Calculated properties

Calculations on a neutral In-on-S antisite (site 2 of 3) in In2Ga6Se5S3 in P3m1 (48-atom cell) with PBEsol+D3 yield a total spin magnetic moment of the cell of 0.979 μ_B and a largest on-site spin moment of 0.251 μ_B.

Calculations on neutral Fᵢ in KAuF₄ (potassium tetrafluoroaurate(III)) in I4/mcm, tetragonal (cell size N_atoms = 24) with optB88-vdW yield a total spin magnetic moment of the cell of 1 μ_B and a largest on-site spin moment of 0.372 μ_B.

With DFT (PBE), we obtain for neutral Si_N in willemite-II trisilicon tetranitride (cell size N_atoms = 28) a total spin magnetic moment of the cell of 1 μ_B and a largest on-site spin moment of 0.178 μ_B.

With PBE+U, we obtain for Cd_Y in zircon-type yttrium vanadate (16.7% Cd substitution) (remark: doubtful: the moment doesn't fit the electron count, so bands are partly filled on this k-mesh) a total spin magnetic moment of the cell of 0.804 μ_B and a largest on-site spin moment of 0.065 μ_B.